Calculated properties

Formula & Symmetry & Method & Remark & Result \\
\hline
PdAuAgIn & I-4m2 & PET-OMat-S (machine-learned potential) & - & G$_{Hill}$ 22.95 GPa; Young's modulus (Voigt–Reuss–Hill average) 64.38 GPa; elastic constant C$_{11}$ 126.9 GPa; elastic constant C$_{12}$ 96.16 GPa; elastic constant C$_{13}$ 104.7 GPa; elastic constant C$_{33}$ 126.9 GPa \\
Ag$_2$BaS$_2$ & I4/mmm & DFT-PBEsol & - & G$_{Hill}$ 25.34 GPa; Young's modulus (Voigt–Reuss–Hill average) 67.33 GPa; elastic constant C$_{11}$ 112.4 GPa; elastic constant C$_{12}$ 41.45 GPa; elastic constant C$_{13}$ 45.02 GPa \\
GaO$_6$Y$_3$ & R3 & DFT (r2SCAN) & - & G$_{Hill}$ 64.90 GPa; Young's modulus (Voigt–Reuss–Hill average) 171.0 GPa; largest normal-mode wavenumber at the simulation cell's Brillouin-zone center 621.9 cm-1; energy of mixing ΔE$_{mix}$ (reference states: Ga$_2$O$_3$ and Y$_2$O$_3$, both in space group R$\bar{3}$c) 58.34 meV per atom; Poisson's ratio from the Hill-averaged bulk and shear moduli 0.317; polycrystalline longitudinal elastic wave velocity v$_l$ 6.655 km/s \\
Al$_2$MgTi$_5$ & Cmmm & EAM (force field) & - & G$_{Hill}$ 19.59 GPa; Young's modulus (Voigt–Reuss–Hill average) 54.25 GPa; largest normal-mode wavenumber at the simulation cell's Brillouin-zone center 335.6 cm-1; energy of mixing ΔE$_{mix}$ (reference states: Ti$_3$Al and Mg$_3$Al, both in space group I4/mmm) 41.19 meV per atom; Poisson's ratio from the Hill-averaged bulk and shear moduli 0.385; polycrystalline longitudinal elastic wave velocity v$_l$ 5.419 km/s \\
IKMgTe & P3m1 & PET-OMAD-S (machine-learned potential) & - & G$_{Hill}$ 7.41 GPa; Young's modulus (Voigt–Reuss–Hill average) 19.87 GPa; elastic constant C$_{11}$ 34.85 GPa; elastic constant C$_{12}$ 13.78 GPa; elastic constant C$_{13}$ 13.47 GPa; elastic constant C$_{33}$ 37.32 GPa \\
HfV3CN3 & Amm2 & SevenNet-l3i5 (machine-learned potential) & - & G$_{Hill}$ 87.84 GPa; Young's modulus (Voigt–Reuss–Hill average) 237.3 GPa; Poisson's ratio from the Hill-averaged bulk and shear moduli 0.351; polycrystalline longitudinal elastic wave velocity v$_l$ 6.770 km/s; aggregate shear-wave velocity V$_S$ 3.244 km/s; Debye temperature from elastic constants 511.3 K \\
Br$_6$Cu$_2$Sn & R$\bar{3}$ & rVV10 & - & G$_{Hill}$ 8.91 GPa; Young's modulus (Voigt–Reuss–Hill average) 23.37 GPa; elastic constant C$_{11}$ 45.96 GPa; elastic constant C$_{12}$ 19.43 GPa; elastic constant C$_{13}$ 9.43 GPa; elastic constant C$_{33}$ 27.21 GPa \\
GaLaN$_5$Sc$_3$ & R3m & PET-OMat-S (machine-learned potential) & - & G$_{Hill}$ 47.01 GPa; Young's modulus (Voigt–Reuss–Hill average) 129.1 GPa; elastic constant C$_{11}$ 281.6 GPa; elastic constant C$_{12}$ 128.0 GPa; elastic constant C$_{13}$ 86.24 GPa; elastic constant C$_{33}$ 357.4 GPa \\
ordered Zn$_{0.5}$Hg$_{0.5}$SnAs$_2$ & I$\bar{4}$ & MACE-MPA-0 (machine-learned potential) & - & G$_{Hill}$ 17.28 GPa; Young's modulus (Voigt–Reuss–Hill average) 46.69 GPa; largest normal-mode wavenumber at the simulation cell's Brillouin-zone center 216.2 cm-1; energy of mixing ΔE$_{mix}$ (reference states: HgSnAs$_2$ and ZnSnAs$_2$, both in space group I$\bar{4}$2d) 7.196 meV per atom; Poisson's ratio from the Hill-averaged bulk and shear moduli 0.351; polycrystalline longitudinal elastic wave velocity v$_l$ 3.543 km/s \\
Li2MgBr2Cl2 & Cmmm & WC & - & G$_{Hill}$ 14.73 GPa; Young's modulus (Voigt–Reuss–Hill average) 36.76 GPa; largest normal-mode wavenumber at the simulation cell's Brillouin-zone center 370.9 cm-1; energy of mixing ΔE$_{mix}$ (reference states: Li$_2$MgBr$_4$ and Li$_2$MgCl$_4$, both in space group Cmmm) 7.253 meV per atom; Poisson's ratio from the Hill-averaged bulk and shear moduli 0.248; polycrystalline longitudinal elastic wave velocity v$_l$ 3.822 km/s \\
Ca$_6$S$_8$Zr & Fm$\bar{3}$m & PET-OMat-S (machine-learned potential) & - & G$_{Hill}$ 33.19 GPa; Young's modulus (Voigt–Reuss–Hill average) 81.74 GPa; elastic constant C$_{11}$ 105.8 GPa; elastic constant C$_{12}$ 23.22 GPa; elastic constant C$_{44}$ 28.67 GPa; Poisson's ratio from the Hill-averaged bulk and shear moduli 0.232 \\
AsIn$_6$P$_3$Sb$_2$ & P3m1 & DFT-PBEsol & - & G$_{Hill}$ 24.68 GPa; Young's modulus (Voigt–Reuss–Hill average) 64.28 GPa; elastic constant C$_{11}$ 90.62 GPa; elastic constant C$_{12}$ 38.78 GPa; elastic constant C$_{13}$ 31.49 GPa; elastic constant C$_{33}$ 103.4 GPa \\
ordered MgSn$_2$Se$_{2.5}$Te$_{0.5}$ & P3m1 & MACE-MPA-0 (machine-learned potential) & - & G$_{Hill}$ 19.88 GPa; Young's modulus (Voigt–Reuss–Hill average) 52.09 GPa; elastic constant C$_{11}$ 68.59 GPa; elastic constant C$_{12}$ 30.67 GPa; elastic constant C$_{13}$ 35.71 GPa; elastic constant C$_{33}$ 70.80 GPa \\
Sr2Al3Ge & Pmm2 & PET-OMat-S (machine-learned potential) & - & G$_{Hill}$ 33.49 GPa; Young's modulus (Voigt–Reuss–Hill average) 79.50 GPa; Poisson's ratio from the Hill-averaged bulk and shear moduli 0.187; polycrystalline longitudinal elastic wave velocity v$_l$ 5.091 km/s; aggregate shear-wave velocity V$_S$ 3.159 km/s; Debye temperature from elastic constants 345.1 K \\
Ba$_4$O$_8$Sr$_2$Zr & I4/mmm & rigid-ion Morse (force field) & - & G$_{Hill}$ 32.40 GPa; Young's modulus (Voigt–Reuss–Hill average) 82.36 GPa; largest normal-mode wavenumber at the simulation cell's Brillouin-zone center 657.1 cm-1; energy of mixing ΔE$_{mix}$ (reference states: Sr$_6$ZrO$_8$ and Ba$_6$ZrO$_8$, both in space group Fm$\bar{3}$m) 24.49 meV per atom; Poisson's ratio from the Hill-averaged bulk and shear moduli 0.271; polycrystalline longitudinal elastic wave velocity v$_l$ 4.451 km/s \\
HfNb2WO10 & P4mm & PET-OMat-S (machine-learned potential) & - & G$_{Hill}$ 30.17 GPa; Young's modulus (Voigt–Reuss–Hill average) 82.65 GPa; Poisson's ratio from the Hill-averaged bulk and shear moduli 0.370 \\
Al$_2$LaLuO$_6$ & P3m1 & MACE-MPA-0 (machine-learned potential) & doubtful: the cell is unstable against strain in DFT & G$_{Hill}$ 23.84 GPa; Young's modulus (Voigt–Reuss–Hill average) 64.83 GPa; elastic constant C$_{11}$ 203.4 GPa; elastic constant C$_{12}$ 107.8 GPa; elastic constant C$_{13}$ 45.68 GPa; elastic constant C$_{33}$ 59.86 GPa \\
LiO$_6$ScSn$_2$ & R3 & DFT-PBEsol & - & G$_{Hill}$ 74.13 GPa; Young's modulus (Voigt–Reuss–Hill average) 189.4 GPa; elastic constant C$_{11}$ 248.2 GPa; elastic constant C$_{12}$ 103.4 GPa; elastic constant C$_{13}$ 88.99 GPa \\
Nb2CSb MAX phase & P63/mmc & MACE-MPA-0 (machine-learned potential) & - & G$_{Hill}$ 78.16 GPa; Young's modulus (Voigt–Reuss–Hill average) 206.8 GPa; elastic constant C$_{11}$ 276.3 GPa; elastic constant C$_{12}$ 133.1 GPa; elastic constant C$_{13}$ 157.0 GPa; elastic constant C$_{33}$ 319.8 GPa \\
Pt$_3$SiY$_2$ & R$\bar{3}$m & PET-OMat-S (machine-learned potential) & - & G$_{Hill}$ 65.34 GPa; Young's modulus (Voigt–Reuss–Hill average) 170.4 GPa; elastic constant C$_{11}$ 259.8 GPa; elastic constant C$_{12}$ 89.04 GPa; elastic constant C$_{13}$ 85.53 GPa; elastic constant C$_{33}$ 265.7 GPa \\
half-Heusler BiHfRh & - & PET-OMat-S (machine-learned potential) & - & G$_{Hill}$ 52.23 GPa; Young's modulus (Voigt–Reuss–Hill average) 137.8 GPa; elastic constant C$_{11}$ 199.0 GPa; elastic constant C$_{12}$ 91.21 GPa; elastic constant C$_{44}$ 51.15 GPa; Poisson's ratio from the Hill-averaged bulk and shear moduli 0.319 \\
C$_2$SiZr$_3$ & P6$_3$/mmc & PET-MAD-S 1.6 (machine-learned potential) & - & G$_{Hill}$ 92.68 GPa; Young's modulus (Voigt–Reuss–Hill average) 233.7 GPa; elastic constant C$_{11}$ 278.4 GPa; elastic constant C$_{12}$ 112.5 GPa; elastic constant C$_{13}$ 113.8 GPa; elastic constant C$_{33}$ 231.8 GPa \\
HfS$_4$Sn & I$\bar{4}$ & PET-OMat-S (machine-learned potential) & - & G$_{Hill}$ 6.78 GPa; Young's modulus (Voigt–Reuss–Hill average) 16.61 GPa; elastic constant C$_{11}$ 16.81 GPa; elastic constant C$_{12}$ 1.24 GPa; elastic constant C$_{13}$ 10.45 GPa; elastic constant C$_{33}$ 23.71 GPa \\
CuInMgS$_3$ & Cm & DFT-PBEsol & - & G$_{Hill}$ 22.44 GPa; Young's modulus (Voigt–Reuss–Hill average) 60.67 GPa; largest normal-mode wavenumber at the simulation cell's Brillouin-zone center 360.2 cm-1; Poisson's ratio from the Hill-averaged bulk and shear moduli 0.352; polycrystalline longitudinal elastic wave velocity v$_l$ 5.036 km/s; aggregate shear-wave velocity V$_S$ 2.406 km/s \\
CuO$_2$Y$_2$ & I4/mmm & MACE-MPA-0 (machine-learned potential) & - & G$_{Hill}$ 26.36 GPa; Young's modulus (Voigt–Reuss–Hill average) 67.00 GPa; elastic constant C$_{11}$ 110.5 GPa; elastic constant C$_{12}$ 39.66 GPa; elastic constant C$_{13}$ 20.54 GPa; elastic constant C$_{33}$ 71.57 GPa \\
BaBr$_6$LaNa & P3 & DFT-PBEsol & - & G$_{Hill}$ 14.15 GPa; Young's modulus (Voigt–Reuss–Hill average) 36.87 GPa; elastic constant C$_{11}$ 46.59 GPa; elastic constant C$_{12}$ 20.77 GPa; elastic constant C$_{13}$ 25.22 GPa \\
CdZn3SeTe3 & Amm2 & PET-MAD-S 1.6 (machine-learned potential) & - & G$_{Hill}$ 20.90 GPa; Young's modulus (Voigt–Reuss–Hill average) 54.43 GPa; Poisson's ratio from the Hill-averaged bulk and shear moduli 0.302; polycrystalline longitudinal elastic wave velocity v$_l$ 3.634 km/s; aggregate shear-wave velocity V$_S$ 1.935 km/s; Debye temperature from elastic constants 210.3 K \\
GeHf$_3$O$_8$ & P2/m & DFT-PBEsol & - & G$_{Hill}$ 108.8 GPa; Young's modulus (Voigt–Reuss–Hill average) 281.6 GPa; Poisson's ratio from the Hill-averaged bulk and shear moduli 0.294; polycrystalline longitudinal elastic wave velocity v$_l$ 6.525 km/s; aggregate shear-wave velocity V$_S$ 3.524 km/s \\
GeLiOsTa & F$\bar{4}$3m & PET-OMat-S (machine-learned potential) & - & G$_{Hill}$ 86.57 GPa; Young's modulus (Voigt–Reuss–Hill average) 224.5 GPa; elastic constant C$_{11}$ 251.5 GPa; elastic constant C$_{12}$ 150.6 GPa; elastic constant C$_{44}$ 124.3 GPa; Poisson's ratio from the Hill-averaged bulk and shear moduli 0.297 \\
SrCuSeF & P4/nmm & DFT-PBEsol & - & G$_{Hill}$ 30.13 GPa; Young's modulus (Voigt–Reuss–Hill average) 78.71 GPa; elastic constant C$_{11}$ 132.4 GPa; elastic constant C$_{12}$ 31.71 GPa; elastic constant C$_{13}$ 50.50 GPa \\
AlTiW & Fmm2 & MACE-MPA-0 (machine-learned potential) & - & G$_{Hill}$ 60.67 GPa; Young's modulus (Voigt–Reuss–Hill average) 161.5 GPa; Poisson's ratio from the Hill-averaged bulk and shear moduli 0.331; polycrystalline longitudinal elastic wave velocity v$_l$ 5.178 km/s; aggregate shear-wave velocity V$_S$ 2.600 km/s; Debye temperature from elastic constants 344.9 K \\
ordered Mg$_{0.25}$Cd$_{0.25}$Zn$_{0.5}$O & Pmm2 & rVV10 & - & G$_{Hill}$ 33.58 GPa; Young's modulus (Voigt–Reuss–Hill average) 91.90 GPa; Poisson's ratio from the Hill-averaged bulk and shear moduli 0.368; polycrystalline longitudinal elastic wave velocity v$_l$ 5.582 km/s; aggregate shear-wave velocity V$_S$ 2.549 km/s \\